DFT results

According to r2SCAN+rVV10, C5H7Cl3N2O [P21/c] has a shortest H–O bond length of 0.98 Å, a shortest H–N bond length of 1.02 Å, a shortest C–H bond length of 1.08 Å, a shortest C–N bond length of 1.32 Å, a first-neighbor distance r(C–C) of 1.37 Å and a shortest C–Cl bond length of 1.71 Å.
According to DFT (r2SCAN), Ti2AgAl3 [R-3m] has a titanium electric field gradient (V_zz) of -0.67 ×10²¹ V/m², a (V_xx − V_yy)/V_zz at the Ti site of 0.00, a modulus of the titanium nuclear quadrupole coupling e²Qq/h of 4.00 MHz, a Ti NQR frequency ν_NQR (highest line) of 0.858 MHz, a silver electric field gradient (V_zz) of 2.13 ×10²¹ V/m² and a (V_xx − V_yy)/V_zz at the Ag site of 0.00.
According to DFT (r2SCAN), RbCu2TaS4 [Ama2] has a sulfur 3p band centre (filled states only, valence band top at zero) of -3.15 eV.
At the DFT (r2SCAN) level, ordered FeGa0.5Al0.5 [P4/mmm] (remark: metallic, and in good metals electrons carry most of the heat) shows a K/μ of 1.75, a P-wave velocity V_P of 6.07 km/s, a transverse sound velocity of 3.45 km/s, an average sound velocity of 3.84 km/s, a Debye characteristic temperature of 489 K and a minimum lattice thermal conductivity κ_min of 1.3 W/m-K.
At the DFT (r2SCAN) level, LaNb6Sn5 [R-3m] shows a La 5d PDOS at E_F (states/eV/La atom) of 0.19, a La 4f PDOS at E_F (states/eV/La atom) of 0.065, a Nb 4d PDOS at E_F (states/eV/Nb atom) of 0.66, a Sn 5s PDOS at E_F (states/eV/Sn atom) of 0.012 and a Sn 5p PDOS at E_F (states/eV/Sn atom) of 0.14.
According to DFT (r2SCAN), LaCo3 [R-3m] has an ω_p of 3.13 eV, a √⟨v_F²⟩ of 2.87 ×10⁵ m/s, a ρ_0λ product of 16.2 ×10⁻¹⁶ Ω m², a plasma frequency along the direction where it is lowest of 1.84 eV, a highest plasma frequency ω_p in any direction of 3.61 eV and a ρλ along the most favorable axis of 12.4 ×10⁻¹⁶ Ω m².
According to r2SCAN+rVV10, Rb3Ac2NpS6 [C2/m] has a Np spin moment magnitude (with SOC) of 3.54 μ_B.
According to DFT (r2SCAN), URhSn [P-62m] has a shortest Rh–Sn bond length of 2.76 Å and a shortest U–Rh bond length of 3.01 Å.
At the DFT (r2SCAN) level, Ni3Pt [I4/mmm] shows a mean imaginary part of the interband dielectric function from 800 to 2500 nm of 46.
At the DFT (r2SCAN) level, SrY2Pt9 [R-3m] shows an unscreened intraband plasma energy of 3.61 eV, a smallest principal Drude plasma energy ħω_p of 2.81 eV, a negative of the ratio of the real to the imaginary part of the permittivity at 633 nm of 0.28, a total solar absorptance of an opaque surface of 37 %, a VLT (10 nm film) of 21 % and a hyperbolic bandwidth of 0.00 eV.
According to DFT (r2SCAN), Zr15N16 [P-1] has an elastic constant C11 of 449 GPa, an elastic constant C12 of 144 GPa, an elastic constant C13 of 150 GPa, an elastic constant C22 of 473 GPa, an elastic constant C23 of 123 GPa and an elastic constant C33 of 470 GPa.
According to DFT (r2SCAN), CoMn3N4 [I-42m] has a Fermi-level density of states of 0.43 per eV per atom.